the gas-phase reaction W(NtBu)2F2 → W(NtBu)2F + F was studied in a collision-limit estimate on CCSD(T)//PBE0-D3(BJ) (remark: not checked against measurements), where its log10 of the upper-bound first-order rate constant (s⁻¹) in the high-pressure limit at 200 °C equals -43.5, its log10 of the upper-bound first-order rate constant (s⁻¹) in the high-pressure limit at 300 °C equals -32.7 and its log10 of the upper-bound first-order rate constant (s⁻¹) in the high-pressure limit at 400 °C equals -25.2.
Within a collision-limit estimate on CCSD(T)//PBE0-D3(BJ), the gas-phase reaction GaH3(OMe2) → GaH3 + Me2O (remark: not checked against measurements) is found to have a log10 of the upper-bound first-order rate constant (s⁻¹) in the high-pressure limit at 200 °C of 9.2, a log10 of the upper-bound first-order rate constant (s⁻¹) in the high-pressure limit at 300 °C of 10.4 and a log10 of the upper-bound first-order rate constant (s⁻¹) in the high-pressure limit at 400 °C of 11.3.
Within a collision-limit estimate on r2SCAN-D4//PBE0-D3(BJ), the gas-phase reaction AlBr3(AsH3) → AlBr3 + AsH3 (remark: not checked against measurements) is found to have a log10 of the upper-bound first-order rate constant (s⁻¹) in the high-pressure limit at 200 °C of 10.8, a log10 of the upper-bound first-order rate constant (s⁻¹) in the high-pressure limit at 300 °C of 12.0 and a log10 of the upper-bound first-order rate constant (s⁻¹) in the high-pressure limit at 400 °C of 12.7.
Within a collision-limit estimate on PBE0-D3(BJ), the gas-phase reaction Hf(iPr)Cl3 → HfCl3 + iPr (remark: not checked against measurements) is found to have a log10 of the upper-bound first-order rate constant (s⁻¹) in the high-pressure limit at 200 °C of -11.3, a log10 of the upper-bound first-order rate constant (s⁻¹) in the high-pressure limit at 300 °C of -6.0 and a log10 of the upper-bound first-order rate constant (s⁻¹) in the high-pressure limit at 400 °C of -2.3.
the gas-phase reaction InH2(OH) → InH(OH) + H was studied in a collision-limit estimate on PBE0-D3(BJ) (remark: not checked against measurements), where its log10 of the upper-bound first-order rate constant (s⁻¹) in the high-pressure limit at 200 °C equals -14.1, its log10 of the upper-bound first-order rate constant (s⁻¹) in the high-pressure limit at 300 °C equals -8.7 and its log10 of the upper-bound first-order rate constant (s⁻¹) in the high-pressure limit at 400 °C equals -5.0.
Within a collision-limit estimate on ωB97M-V//PBE0-D3(BJ), the gas-phase reaction AlH2I → AlHI + H (remark: not checked against measurements) is found to have a log10 of the upper-bound first-order rate constant (s⁻¹) in the high-pressure limit at 200 °C of -21.7, a log10 of the upper-bound first-order rate constant (s⁻¹) in the high-pressure limit at 300 °C of -14.9 and a log10 of the upper-bound first-order rate constant (s⁻¹) in the high-pressure limit at 400 °C of -10.2.
the gas-phase reaction SiCl3(NEtMe) → SiCl2(NEtMe) + Cl was studied in a collision-limit estimate on CCSD(T)//PBE0-D3(BJ) (remark: not checked against measurements), where its log10 of the upper-bound first-order rate constant (s⁻¹) in the high-pressure limit at 200 °C equals -33.2, its log10 of the upper-bound first-order rate constant (s⁻¹) in the high-pressure limit at 300 °C equals -24.4 and its log10 of the upper-bound first-order rate constant (s⁻¹) in the high-pressure limit at 400 °C equals -18.2.
Within a collision-limit estimate on ωB97M(2)//PBE0-D3(BJ), the gas-phase reaction V(iBu)4 → V(iBu)3 + iBu (remark: not checked against measurements) is found to have a log10 of the upper-bound first-order rate constant (s⁻¹) in the high-pressure limit at 200 °C of -1.4, a log10 of the upper-bound first-order rate constant (s⁻¹) in the high-pressure limit at 300 °C of 2.4 and a log10 of the upper-bound first-order rate constant (s⁻¹) in the high-pressure limit at 400 °C of 5.1.
the gas-phase reaction Cd(OEt)2 → Cd(OEt) + OEt was studied in a collision-limit estimate on r2SCAN-D4//PBE0-D3(BJ) (remark: not checked against measurements), where its log10 of the upper-bound first-order rate constant (s⁻¹) in the high-pressure limit at 200 °C equals -8.3, its log10 of the upper-bound first-order rate constant (s⁻¹) in the high-pressure limit at 300 °C equals -3.3 and its log10 of the upper-bound first-order rate constant (s⁻¹) in the high-pressure limit at 400 °C equals 0.2.
the gas-phase reaction [GaCl]2 → 2 GaCl was studied in a collision-limit estimate on ωB97M-V//PBE0-D3(BJ) (remark: not checked against measurements), where its log10 of the upper-bound first-order rate constant (s⁻¹) in the high-pressure limit at 200 °C equals 9.6, its log10 of the upper-bound first-order rate constant (s⁻¹) in the high-pressure limit at 300 °C equals 10.8 and its log10 of the upper-bound first-order rate constant (s⁻¹) in the high-pressure limit at 400 °C equals 11.6.
Within a collision-limit estimate on r2SCAN-D4//PBE0-D3(BJ), the gas-phase reaction Si(NC4H8)(OMe)3 → Si(OMe)3 + NC4H8 (NC4H8: pyrrolidino) (remark: not checked against measurements) is found to have a log10 of the upper-bound first-order rate constant (s⁻¹) in the high-pressure limit at 200 °C of -22.3, a log10 of the upper-bound first-order rate constant (s⁻¹) in the high-pressure limit at 300 °C of -14.9 and a log10 of the upper-bound first-order rate constant (s⁻¹) in the high-pressure limit at 400 °C of -9.7.
the gas-phase reaction SbF → Sb + F was studied in a collision-limit estimate on ωB97M-V//PBE0-D3(BJ) (remark: not checked against measurements), where its log10 of the upper-bound first-order rate constant (s⁻¹) in the high-pressure limit at 200 °C equals -29.6, its log10 of the upper-bound first-order rate constant (s⁻¹) in the high-pressure limit at 300 °C equals -21.8 and its log10 of the upper-bound first-order rate constant (s⁻¹) in the high-pressure limit at 400 °C equals -16.4.